Calculated properties

[r2SCAN meta-GGA] tetragonal Mg5HfAg4 [P4/mmm, #123], (110) facet, 4.5 Å thin film: work function = 3.70 eV
[vdW-DF3-opt2] hexagonal Ba3SnN [P63/mmc, #194], (11-20) facet, 11.3 Å thin film: work function = 2.62 eV
[r2SCAN meta-GGA] cubic PtSbSe [P213, #198], (001) facet, 6.3 Å thin film: work function = 4.75 eV
[DFT (PBEsol)] tetragonal BaMg2AgSi [I4mm, #107], (100) facet, 4.5 Å thin film: work function = 2.45 eV
[vdW-DF] tetragonal LuAg4 [I4/m, #87], (101) facet, 10.5 Å thin film: work function = 4.04 eV
[r2SCAN+SOC] W5Ag2 [C2/m], (110) surface, 8.7 Å film: work function = 4.58 eV
[HSEsol] rhombohedral La2Sc3 [R-3m, #166], (11-20) facet, 6.8 Å thin film: work function = 3.01 eV
[DFT (PBEsol)] tetragonal ordered CoGa0.2Al0.8 [P4/mmm, #123], (101) facet, 11.1 Å thin film: work function = 4.11 eV
[DFT (PBEsol)] tetragonal Cu2PSe4 [I-42m, #121], (101) facet, 4.8 Å thin film: work function = 5.37 eV
[TM] tetragonal HfRuNiSi2 [I-4m2, #119], (100) facet, 7.6 Å thin film: work function = 4.60 eV
[HSE06 hybrid DFT] cubic LaN2 [Fm-3m, #225], (110) facet, 4.1 Å thin film (remark: doubtful: the cells may differ in a second way, such as a distortion that only some of them made, so their differences needn't come from the stated change): work function = 3.08 eV
[HSE06 hybrid DFT] tetragonal ordered Hf2Ge0.5Si0.5 [P4/mcc, #124], (101) facet, 4.1 Å thin film: work function = 3.67 eV